First-principles data

According to GGA-PBE, Ti4NbZrHf2Si8 (space group Pmm2) (remark: doubtful: the cell and its end members may not have kept one structure) has an energy of mixing from Zr3NbTi4Si8 and Hf3NbTi4Si8 in the Pmm2 structure of 0.046 meV/atom.